AgCu4ZnO8 (Cm) by r2SCAN -> bulk modulus B0 170 GPa
Al4CoCs2Si2 (No. 139) by r2SCAN+rVV10 -> bulk modulus B0 32 GPa
Sc31BaS32 (No. 123) by r2SCAN -> bulk modulus B0 102 GPa
ScCdLiS3 (No. 166) by r2SCAN+rVV10 -> bulk modulus B0 32 GPa
Ru4HgAg3O12 (No. 160) by r2SCAN -> bulk modulus B0 145 GPa
Th2HfTaON5 (Pc) by r2SCAN -> bulk modulus B0 214 GPa
Ti3KN4 (No. 166) by PBEsol -> bulk modulus B0 183 GPa
La7BiO12 (P3m1) by r2SCAN+rVV10 -> bulk modulus B0 119 GPa
3R-ScAgO2 by r2SCAN -> bulk modulus B0 137 GPa
Ga2MgI8 (No. 12) by r2SCAN+rVV10 -> bulk modulus B0 10 GPa
Co3Cu5In16 (P4/mmm) by r2SCAN -> bulk modulus B0 73 GPa
RbLaO4C (No. 187) by PBEsol -> bulk modulus B0 70 GPa